r2SCAN+rVV10 gives ScYCs<sub>2</sub>Te<sub>4</sub> (P2/m, #10) a first-neighbor distance r(Sc–Te) of 2.98 Å, a first-neighbor distance r(Y–Te) of 3.08 Å and a first-neighbor distance r(Cs–Te) of 3.72 Å.

r2SCAN gives Ca2Co6P5 (I4/mmm) a first-neighbor distance r(Co–P) of 2.19 Å and a first-neighbor distance r(Ca–P) of 2.95 Å.